Simulation summary

compound; case; theory; remark; result
a-InGaO (In:Ga = 1:1); "O atom (bonded to 1 In and 2 Ga; 2.75 Å from the defect) at an O vacancy with one H 2.5 Å away (charge -1; as H on metal; the missing O was bonded to 3 In; the metals nearest to the vacant site are In at 1.6 Å, In at 1.9 Å, In at 2.2 Å, Ga at 3.2 Å and In at 3.5 Å)"; HSE06 on r2SCAN geometries; "such values missed their lab check; a learned potential made the glass; metals trap two of the electrons, and in HSE06 such forms are almost never as stable as charge +1"; quadrupole coupling C_Q of ¹⁷O 6.21 MHz
a-In–Ga–Zn–O with cation ratio In:Ga:Zn = 1:4:1; "O atom (bonded to 3 Ga; 3.98 Å from the defect) at an O vacancy (charge +2; the missing O was bonded to 1 In and 2 Ga; nearest metals In at 1.8 Å, Ga at 2.2 Å, Ga at 2.5 Å, In at 3.2 Å and Ga at 3.5 Å)"; HSE06 on r2SCAN geometries; "such values missed their lab check; a learned potential made the glass; includes a lasting rearrangement of the glass"; quadrupole coupling C_Q of ¹⁷O 5.69 MHz
amorphous In-Zn oxide (In:Zn = 1:5); "O atom (bonded to 4 Zn; 3.61 Å from the defect) at an O vacancy (charge 0; the missing O was bonded to 4 Zn; nearest metals Zn at 1.7 Å, Zn at 1.8 Å, Zn at 1.9 Å, Zn at 2.1 Å and Zn at 3.2 Å)"; r2SCAN; "such values missed their lab check; a learned potential made the glass; it may ionize in a larger cell"; "quadrupole coupling C_Q of ¹⁷O 2.51 MHz; field-gradient asymmetry η 0.52"
a-InZnO (In:Zn = 5:1); "O atom (bonded to 4 In; 3.57 Å from the defect) at interstitial H (charge -1; as a hydroxyl; nearest metals Zn at 2.4 Å, In at 2.6 Å, In at 2.9 Å, In at 3.0 Å and In at 3.0 Å)"; HSE06 on r2SCAN geometries; "such values missed their lab check; a learned potential made the glass; the structure isn't a minimum in HSE06; it may ionize in a larger cell; metals trap two of the electrons, and in HSE06 such forms are almost never as stable as charge +1; includes a lasting rearrangement of the glass"; quadrupole coupling C_Q of ¹⁷O -2.05 MHz
a-GaZnO (Ga:Zn = 5:1); "O atom (of a hydroxyl; neighbours Ga at 1.91 Å (which has 4 O), Zn at 1.98 Å (4 O), Zn at 2.24 Å (5 O); H at 1.005 Å; 1.01 Å from the defect) at an O vacancy holding two H (charge +2; as one H on metal and a hydroxyl; the missing O was bonded to 3 Ga; nearest metals Ga at 1.8 Å, Ga at 1.8 Å, Ga at 2.5 Å, Ga at 3.3 Å and Ga at 3.4 Å)"; LAK on r2SCAN geometries; "such values missed their lab check; a learned potential made the glass"; "quadrupole coupling C_Q of ¹⁷O -3.67 MHz; field-gradient asymmetry η 0.75"
a-In–Ga–Zn–O with cation ratio In:Ga:Zn = 1:3:6; "O atom (bonded to 3 Zn; 2.97 Å from the defect) at an O vacancy with one H 4.0 Å away (charge -1; as H on metal; the missing O was bonded to 2 Ga and 2 Zn; the metals nearest to the vacant site are Ga at 1.3 Å, Zn at 1.8 Å, Zn at 2.0 Å, Zn at 3.1 Å and Ga at 3.6 Å)"; HSE06 on r2SCAN geometries; "such values missed their lab check; a learned potential made the glass; metals trap two of the electrons, and in HSE06 such forms are almost never as stable as charge +1; includes a lasting rearrangement of the glass"; quadrupole coupling C_Q of ¹⁷O 4.40 MHz
a-In–Ga–Zn–O with cation ratio In:Ga:Zn = 2:1:3; "O atom (bonded to 1 In, 1 Ga and 3 Zn; 3.12 Å from the defect) at interstitial H (charge +1; as a hydroxyl; nearest metals Zn at 2.5 Å, Zn at 2.5 Å, Zn at 2.6 Å, In at 2.7 Å and In at 3.2 Å)"; r2SCAN; "such values missed their lab check; a learned potential made the glass; includes a lasting rearrangement of the glass"; "quadrupole coupling C_Q of ¹⁷O 0.59 MHz; field-gradient asymmetry η 0.73"
a-In–Ga–Zn–O with cation ratio In:Ga:Zn = 2:3:1; "O atom (bonded to 2 In and 1 Zn; 2.89 Å from the defect) at an O vacancy holding one H (charge +1; as H on metal; the missing O was bonded to 2 Ga and 1 Zn; nearest metals Ga at 1.7 Å, Zn at 2.2 Å, Ga at 2.2 Å, Zn at 2.8 Å and Ga at 3.2 Å)"; r2SCAN; "such values missed their lab check; a learned potential made the glass; includes a lasting rearrangement of the glass"; "quadrupole coupling C_Q of ¹⁷O 6.41 MHz; field-gradient asymmetry η 0.53"